Computed values

Crystal; Space group; Method; net magnetization [μB per atom]
ScAg2Al; Fm-3m; r2SCAN; 0.00
AlSbO3; No. 160; r²SCAN+rVV10; 0.00
antiperovskite Mn3NiN; -; r2SCAN; 0.00
Sc4TiN5; No. 139; r²SCAN+rVV10; 0.00
Mg2Rh4GaGe; No. 123; r2SCAN; 0.00
Cd12Zn3SnSe16; No. 217; HSEsol; 0.00
TiSn2O6; No. 136; r2SCAN; 0.00
Li5NbO5; No. 15; r2SCAN; 0.00
Ti2Nb3B6; No. 65; r2SCAN; 0.00
Bi3SbTe2; No. 15; r²SCAN+rVV10; 0.00
LaMoO5; No. 14; r2SCAN; 0.00
CsBaI3; Cmcm; r²SCAN+rVV10; 0.00